Simulation summary

compound, space group, method, E_f [eV/atom], experiment
SeZn, "R3m, No. 160", DFT-r2SCAN, -0.84, SeZn (F-43m): formation enthalpy -159.1 kJ/mol (298 K)